## BaRaSr4S6 in C2/m
OFR2 results
mh* (harmonic average over directions): 0.579 m0

## Li3VSe4 in P-43m
r2SCAN meta-GGA results
mh* (harmonic average over directions): 1.510 m0

## Au2In2TeSe3 in C2
PBEsol+D3(BJ) results
remark: doubtful
mh* (harmonic average over directions): 0.743 m0

## B4NAs2Bi in I-4
DFT (PBEsol) results
mh* (harmonic average over directions): 0.295 m0
isotropic shear modulus μ (Hill approximation): 116.8 GPa
E_Hill: 277.2 GPa
elastic constant C11: 266.7 GPa
elastic constant C12: 73.56 GPa

## MgZn3S2Te2 in R3m
OFR2 results
mh* (harmonic average over directions): 0.354 m0

## Ba2Sr4Se3Te3 in C2/m
DFT (PBEsol) results
mh* (harmonic average over directions): 0.397 m0
isotropic shear modulus μ (Hill approximation): 22.88 GPa
E_Hill: 57.26 GPa
highest Gamma-point phonon wavenumber of the calculated cell: 144.4 1/cm
mixing energy relative to Ba2SeTe and Sr2SeTe in the R-3m structure: 11.65 meV atom⁻¹
isotropic Poisson ratio (VRH): 0.251

## YLuAt6 in Amm2
rVV10 results
mh* (harmonic average over directions): 0.741 m0
highest Gamma-point phonon wavenumber of the calculated cell: 155.5 1/cm
mixing energy relative to LuAt3 and YAt3 in the Cmcm structure: 3.735 meV atom⁻¹

## RbK2ScBr6 in R3
r2SCAN+SOC results
remark: doubtful
mh* (harmonic average over directions): 8.925 m0

## BiSbS2F2 in Pmn21
r2SCAN+D3(BJ)-ATM+SOC results
mh* (harmonic average over directions): 0.764 m0

## TiAs2O6F2 in P-3m1
GAM results
remark: doubtful
mh* (harmonic average over directions): 2.178 m0

## Zn4SSeTe2 in I-42m
PBEsol+D3(BJ)+U results
mh* (harmonic average over directions): 0.253 m0

## Co2P2SeS in P21
DFT-LDA results
remark: doubtful
mh* (harmonic average over directions): 0.466 m0

## LiTaRuGe in F-43m
SCAN results
mh* (harmonic average over directions): 0.563 m0

## cubic perovskite CsHgF3 in Pm-3m, -1.2% biaxial strain in the (111) plane
LDA (VWN) results
remark: doubtful
mh* (harmonic average over directions): 0.794 m0

## Cs2K2BeAs2 in R-3m
DFT (PBEsol) results
mh* (harmonic average over directions): 1.398 m0
isotropic shear modulus μ (Hill approximation): 5.07 GPa
E_Hill: 13.70 GPa
elastic constant C11: 25.40 GPa
elastic constant C12: 10.16 GPa
elastic constant C13: 8.30 GPa

## Ga2Te2S3 in C2/m
HSE06+D3(BJ) results
remark: doubtful
mh* (harmonic average over directions): 0.223 m0

## K2PbSnSb2 in P3m1
DFT-LDA results
remark: doubtful: the gap is so narrow that the bands may be inverted
mh* (harmonic average over directions): 0.226 m0

## LaSbS2F2 in Pmn21
optB88-vdW results
remark: doubtful
mh* (harmonic average over directions): 1.541 m0

## CdHgZnSe3 in Cm
HSE06 hybrid DFT results
mh* (harmonic average over directions): 0.204 m0
mixing energy relative to Hg2ZnSe3 and Cd2ZnSe3 in the P3m1 structure: 1.147 meV atom⁻¹

## ordered Cs0.5K0.5Br in Fm-3m
LAK results
mh* (harmonic average over directions): 1.277 m0

## CsRbCa2Sb2 in P4mm
r2SCAN meta-GGA results
remark: doubtful
mh* (harmonic average over directions): 2.768 m0

## GaAl4N5 in Imm2
r2SCAN+D4 results
mh* (harmonic average over directions): 0.892 m0

## ScSbCr2O6 in R3
DFT (PBEsol) results
remark: not the ground state
mh* (harmonic average over directions): 3.308 m0

## BeCu2Br3Cl in Cm
BEEF-vdW results
mh* (harmonic average over directions): 1.746 m0
mixing energy relative to BeCu2Cl4 and BeCu2Br4 in the I-42m structure: 2.402 meV atom⁻¹